First-principles data

According to PBE0@PBE, wolframite-type MgWO4 (P2/c) (+1.6% biaxial strain in the (100) plane, other dimensions held) has a calculated minimum vertical band gap of 5.854 eV. Experiment gives unstrained MgWO4 (wolframite, P2/c) a band gap of 4.06 eV (direct, optical absorption). At the PET-OMAD-S (machine-learned potential) level, tetragonal tin lead sulfide (SnPb$_{2}$S$_{3}$) (I4/mmm) (+1.5% axial strain in the [001] direction) shows an energy difference ΔE with respect to the unstrained lattice of 2.213 meV atom⁻¹ and a σ (uniaxial, tension positive) of 1.843 GPa. According to PBE+D3(BJ), hexagonal WSSe (P$\bar{6}$m2) has an atomic volume of 18.9 Å3/atom. At the PBE+D3 level, cubic Ag$_{4}$I$_{3}$Cl (Pm$\bar{3}$m) shows a hole effective mass m$_{h}$* harmonically averaged over directions of 0.419 mₑ. According to DFT (PBE), cubic TiSiO$_{4}$ (F$\bar{4}$3m) has a softest optical mode frequency at q = 0 (negative if unstable) of 21.37 cm^-1, an ε$_{∞}$ (isotropic average) of 2.600, a static refractive index n(0) averaged over directions of 1.612 and a n$_{e}$ − n$_{o}$ of 0.000. According to PW91, Sc2CuSiN4 (No. 187) has a N(E) within ~0.2 eV of E$_{F}$ of 0.491 states/eV per atom. At the DFT (PBE) level, tetragonal SnGeO$_{4}$ (P$\bar{4}$2$_{1}$m) (remark: without LO-TO splitting) shows a top zone-centre optical mode of 752 cm^-1. At the DFT (PBEsol) level, cubic aluminum gallium antimonide (Al$_{3}$GaSb$_{4}$) (P$\bar{4}$3m) (biaxially strained by -2% in the (001) plane) shows an atomic volume of 28.4 Å3/atom.